First-principles data

DFT-r2SCAN run on Pd₈GeAs₂ in C2/m, monoclinic finished: mean Bader basin volume (Pd) = 15.9 Å³, mean Bader basin volume (Ge) = 12.9 Å³, mean Bader basin volume (As) = 14.1 Å³
DFT-r2SCAN run on Zr2Cu2In in Cmmm finished: resistivity times mean free path along worst axis = 36.6 ×10⁻¹⁶ Ω m²